DFT results

r2SCAN+rVV10 gives the etch step *YF2 + *O + HF(g) + HF(g) → *YF2-F + *O-H + HF(g) (HF splitting its H-F bond over YF2 and O, with a second HF as the proton's relay) on fluorinated bixbyite Y2O3(111), with 9.3 F per nm² (at a site with one Y that starts bonded to O at 2.20, O at 2.22, O at 2.28, O at 2.33, F at 2.29 and F at 2.38 Å, 1.94 nm² cell) (remark: the surface has many forms, and lower ones may exist) an equilibrium length of the product's new Y-F bond of 2.09 Å and an equilibrium length of the product's new O-H bond of 0.99 Å.